DFT results

crystal & case & functional & remark & result \\
\hline
gas-phase ligand exchange MoO2(acac)2 + Si2H6 → MoH(O)2(acac) + CH3C(O)CHC(CH3)OSiH2SiH3 & acac: acetylacetonate & ωB97X-D3(BJ) & - & ΔS‡ (298 K, 1 bar, singlet path, vs. separated reactants) -175.8 J/(mol K); zero-point energy correction to the activation enthalpy from separated reactants (singlet pathway) 6.1 kJ mol⁻¹ \\
TaF$_{5}$ + SiH$_{2}$I$_{2}$ → TaF$_{4}$I + SiH$_{2}$FI (gas-phase ligand exchange) & - & ωB97X-D3(BJ) & - & ΔS‡ (298 K, 1 bar, singlet path, vs. separated reactants) -172.3 J/(mol K); zero-point energy correction to the activation enthalpy from separated reactants (singlet pathway) 3.2 kJ mol⁻¹ \\
the gas-phase reaction HF + SiH3OSiOSiH3 → SiHF(OSiH3)2 & second reactant: a molecular model of a twofold Si, which is a silylene; surface modeled: silica & ωB97X-D3(BJ) & - & ΔS‡ (298 K, 1 bar, singlet path, vs. separated reactants) -130.5 J/(mol K); zero-point energy correction to the activation enthalpy from separated reactants (singlet pathway) -3.6 kJ mol⁻¹ \\
the gas-phase silylation CuI + SiH4 → Cu(SiH3) + HI & - & ωB97X-D3(BJ) & - & ΔS‡ (298 K, 1 bar, singlet path, vs. separated reactants) -107.4 J/(mol K); zero-point energy correction to the activation enthalpy from separated reactants (singlet pathway) -5.5 kJ mol⁻¹ \\
the gas-phase silylation NbF5 + SiH2Cl2 → Nb(SiHCl2)F4 + HF & - & ωB97X-D3(BJ) & - & ΔS‡ (298 K, 1 bar, singlet path, vs. separated reactants) -165.7 J/(mol K); zero-point energy correction to the activation enthalpy from separated reactants (singlet pathway) -2.8 kJ mol⁻¹ \\
gas-phase ligand exchange via proton transfer TiF$_{4}$ + HN(CH$_{3}$)$_{2}$ → Ti(N(CH$_{3}$)$_{2}$)F$_{3}$ + HF & - & ωB97X-D3(BJ) & - & ΔS‡ (298 K, 1 bar, singlet path, vs. separated reactants) -150.1 J/(mol K); zero-point energy correction to the activation enthalpy from separated reactants (singlet pathway) -2.6 kJ mol⁻¹ \\
the gas-phase reaction Hf(CH3)2Cp2 + Si(OH)(CH3)(OSiH3)2 → Hf(OSi(CH3)(OSiH3)2)(CH3)2Cp + CpH & second reactant: a molecular model of a silanol beside a methyl; surface modeled: a low-k organosilicate & ωB97X-D3(BJ) & - & ΔS‡ (298 K, 1 bar, singlet path, vs. separated reactants) -210.8 J/(mol K); zero-point energy correction to the activation enthalpy from separated reactants (singlet pathway) -10.8 kJ mol⁻¹ \\
gas-phase reaction WCl5 + Si(OH)(OSiH3)3 → W(OSi(OSiH3)3)Cl4 + HCl & second reactant: a molecular model of a lone silanol; surface modeled: silica & ωB97X-D3(BJ) & - & entropy of activation at 298 K with respect to the free reactants (doublet channel, 1 bar standard state) -217.4 J/(mol K); vibrational zero-point component of Δ‡H on the doublet PES referenced to the separated reactants -7.1 kJ mol⁻¹ \\
vapor-phase conversion of Ru(CO)$_{3}$ into Ru(NH$_{2}$)$_{2}$(CO)$_{3}$ via N$_{2}$H$_{4}$ oxidative addition & - & ωB97X-D3(BJ) & spin-contaminated & ΔS‡ (298 K, 1 bar, singlet path, vs. separated reactants) -179.7 J/(mol K); zero-point energy correction to the activation enthalpy from separated reactants (singlet pathway) -2.5 kJ mol⁻¹ \\
reaction Ti(CH$_{3}$)Cl$_{3}$(g) + Si$_{2}$H$_{6}$(g) → Ti(SiH$_{3}$)Cl$_{3}$(g) + SiH$_{3}$CH$_{3}$(g) & - & ωB97X-D3(BJ) & - & ΔS‡ (298 K, 1 bar, singlet path, vs. separated reactants) -187.9 J/(mol K); zero-point energy correction to the activation enthalpy from separated reactants (singlet pathway) 13.2 kJ mol⁻¹ \\
homogeneous gas reaction in which RhCl(PF3)2 oxidatively adds N2H4 to afford Rh(NH2)2Cl(PF3)2 & - & ωB97X-D3(BJ) & a structure keeps a stray imaginary mode & transition-state entropy relative to the separated reactants at 298 K and 1 bar for the triplet pathway -160.0 J/(mol K); ΔE$_{ZPE}$ (triplet TS minus separated reactants) -5.6 kJ mol⁻¹ \\
gas-phase ligand exchange via proton transfer WCl$_{5}$ + CH$_{3}$CH(CH$_{3}$)OH → W(CH$_{3}$CH(CH$_{3}$)O)Cl$_{4}$ + HCl & - & ωB97X-D3(BJ) & - & entropy of activation at 298 K with respect to the free reactants (doublet channel, 1 bar standard state) -179.1 J/(mol K); vibrational zero-point component of Δ‡H on the doublet PES referenced to the separated reactants -9.7 kJ mol⁻¹ \\
gas-phase reaction HfCl4 + cyclo[OSiH2OSiH2OSiH2] → Hf(OSiH2OSiH2OSiH2Cl)Cl3 & second reactant: a molecular model of a siloxane ring of three Si; surface modeled: silica & ωB97X-D3(BJ) & - & ΔS‡ (298 K, 1 bar, singlet path, vs. separated reactants) -164.5 J/(mol K); zero-point energy correction to the activation enthalpy from separated reactants (singlet pathway) 2.8 kJ mol⁻¹ \\
gas-phase abstraction from GaF$_{3}$ by atomic hydrogen to form GaF$_{2}$ and HF & - & ωB97X-D3(BJ) & - & entropy of activation at 298 K with respect to the free reactants (doublet channel, 1 bar standard state) -85.1 J/(mol K); vibrational zero-point component of Δ‡H on the doublet PES referenced to the separated reactants 9.0 kJ mol⁻¹ \\
protonolysis reaction TiF$_{4}$(g) + N$_{2}$H$_{4}$(g) → Ti(NH$_{2}$NH)F$_{3}$(g) + HF(g) & - & ωB97X-D3(BJ) & - & ΔS‡ (298 K, 1 bar, singlet path, vs. separated reactants) -158.3 J/(mol K); zero-point energy correction to the activation enthalpy from separated reactants (singlet pathway) -1.6 kJ mol⁻¹ \\
gas-phase reaction CH3C(O)OH + Si(NH2)4 → NH3 + Si(NH2)3(OC(O)(CH3)) & second reactant: a molecular model of an amino group; surface modeled: silicon nitride & ωB97X-D3(BJ) & - & ΔS‡ (298 K, 1 bar, singlet path, vs. separated reactants) -169.0 J/(mol K); zero-point energy correction to the activation enthalpy from separated reactants (singlet pathway) 2.8 kJ mol⁻¹ \\
the gas-phase abstraction SiH4 + O → SiH3 + OH & - & ωB97X-D3(BJ) & a structure keeps a stray imaginary mode & transition-state entropy relative to the separated reactants at 298 K and 1 bar for the triplet pathway -91.3 J/(mol K); ΔE$_{ZPE}$ (triplet TS minus separated reactants) -7.7 kJ mol⁻¹ \\
gas-phase protolysis MoH2Cp2 + HCl → MoHCp2Cl + H2 & - & ωB97X-D3(BJ) & - & ΔS‡ (298 K, 1 bar, singlet path, vs. separated reactants) -132.5 J/(mol K); zero-point energy correction to the activation enthalpy from separated reactants (singlet pathway) 2.2 kJ mol⁻¹ \\
gas-phase abstraction Ir(EtCp)(chd) + OH → Ir(cyclo[C(CHCH3)CHCHCHCH])(chd) + H2O & chd: 1,3-cyclohexadiene & ωB97X-D3(BJ) & - & entropy of activation at 298 K with respect to the free reactants (doublet channel, 1 bar standard state) -143.3 J/(mol K); vibrational zero-point component of Δ‡H on the doublet PES referenced to the separated reactants -2.4 kJ mol⁻¹ \\
the gas-phase addition MoO2I2 + HCl → MoO(OH)ClI2 & - & ωB97X-D3(BJ) & - & ΔS‡ (298 K, 1 bar, singlet path, vs. separated reactants) -146.3 J/(mol K); zero-point energy correction to the activation enthalpy from separated reactants (singlet pathway) 0.1 kJ mol⁻¹ \\
gas-phase abstraction Ru(CH2CHCHCH2)(PhEt) + CH3 → Ru(cyclo[C(CHCH3)CHCHCHCHCH])(CH2CHCHCH2) + CH4 & PhEt: ethylbenzene & ωB97X-D3(BJ) & - & entropy of activation at 298 K with respect to the free reactants (doublet channel, 1 bar standard state) -139.1 J/(mol K); vibrational zero-point component of Δ‡H on the doublet PES referenced to the separated reactants -3.5 kJ mol⁻¹ \\
the gas-phase abstraction Si(CH3)3(N(CH3)2) + CH3 → Si(CH2)(CH3)2(N(CH3)2) + CH4 & - & ωB97X-D3(BJ) & - & entropy of activation at 298 K with respect to the free reactants (doublet channel, 1 bar standard state) -131.2 J/(mol K); vibrational zero-point component of Δ‡H on the doublet PES referenced to the separated reactants -2.4 kJ mol⁻¹ \\
MoCl$_{4}$ + SiH$_{2}$I$_{2}$ → MoCl$_{3}$I + SiH$_{2}$ClI (gas-phase ligand exchange) & - & ωB97X-D3(BJ) & - & transition-state entropy relative to the separated reactants at 298 K and 1 bar for the triplet pathway -175.0 J/(mol K); ΔE$_{ZPE}$ (triplet TS minus separated reactants) 3.5 kJ mol⁻¹ \\
the gas-phase silylation HfF4 + Si2H6 → Hf(SiH3)F3 + SiH3F & - & ωB97X-D3(BJ) & - & ΔS‡ (298 K, 1 bar, singlet path, vs. separated reactants) -152.6 J/(mol K); zero-point energy correction to the activation enthalpy from separated reactants (singlet pathway) 6.1 kJ mol⁻¹ \\
protonolysis reaction WF$_{6}$(g) + N$_{2}$H$_{4}$(g) → W(NH$_{2}$NH)F$_{5}$(g) + HF(g) & - & ωB97X-D3(BJ) & - & ΔS‡ (298 K, 1 bar, singlet path, vs. separated reactants) -158.5 J/(mol K); zero-point energy correction to the activation enthalpy from separated reactants (singlet pathway) 2.5 kJ mol⁻¹ \\
the gas-phase ligand exchange MoO2F2 + Zn(C2H5)2 → MoO2(C2H5)F + Zn(C2H5)F & - & ωB97X-D3(BJ) & - & ΔS‡ (298 K, 1 bar, singlet path, vs. separated reactants) -177.4 J/(mol K); zero-point energy correction to the activation enthalpy from separated reactants (singlet pathway) 2.9 kJ mol⁻¹ \\
gas-phase reaction Hf(CH3)2Cp2 + Si(OH)(OSiH3)3 → Hf(CH3)Cp2(OH) + Si(CH3)(OSiH3)3 & second reactant: a molecular model of a lone silanol; surface modeled: silica & ωB97X-D3(BJ) & - & ΔS‡ (298 K, 1 bar, singlet path, vs. separated reactants) -270.6 J/(mol K); zero-point energy correction to the activation enthalpy from separated reactants (singlet pathway) 17.7 kJ mol⁻¹ \\
the gas-phase silylation Ti(CH3)Cl3 + SiH4 → Ti(SiH3)Cl3 + CH4 & - & ωB97X-D3(BJ) & - & ΔS‡ (298 K, 1 bar, singlet path, vs. separated reactants) -137.0 J/(mol K); zero-point energy correction to the activation enthalpy from separated reactants (singlet pathway) 6.8 kJ mol⁻¹ \\
homogeneous gas reaction WOCl4 + H2O → W(OH)2Cl4 (addition route) & - & ωB97X-D3(BJ) & - & ΔS‡ (298 K, 1 bar, singlet path, vs. separated reactants) -145.3 J/(mol K); zero-point energy correction to the activation enthalpy from separated reactants (singlet pathway) -1.1 kJ mol⁻¹ \\
gas-phase reaction C6H5NH2 + cyclo[OSiH2OSiH2OSiH2OSiH2] → C6H5NHSiH2OSiH2OSiH2OSiH2OH & second reactant: a molecular model of a siloxane ring of four Si; surface modeled: silica & ωB97X-D3(BJ) & - & ΔS‡ (298 K, 1 bar, singlet path, vs. separated reactants) -197.3 J/(mol K); zero-point energy correction to the activation enthalpy from separated reactants (singlet pathway) 4.3 kJ mol⁻¹ \\
the gas-phase reaction WF6 + Si(OH)(CH3)(OSiH3)2 → W(OSi(CH3)(OSiH3)2)F5 + HF & second reactant: a molecular model of a silanol beside a methyl; surface modeled: a low-k organosilicate & ωB97X-D3(BJ) & - & ΔS‡ (298 K, 1 bar, singlet path, vs. separated reactants) -196.7 J/(mol K); zero-point energy correction to the activation enthalpy from separated reactants (singlet pathway) 0.2 kJ mol⁻¹ \\
gas-phase protolysis Ir(Me-amd)(CO)2 + N2H4 → Ir(NH2NH)(CO)2 + HMe-amd & HMe-amd: N,N'-dimethylacetamidine, Me-amd: N,N'-dimethylacetamidinate & ωB97X-D3(BJ) & - & ΔS‡ (298 K, 1 bar, singlet path, vs. separated reactants) -191.0 J/(mol K); zero-point energy correction to the activation enthalpy from separated reactants (singlet pathway) -2.1 kJ mol⁻¹ \\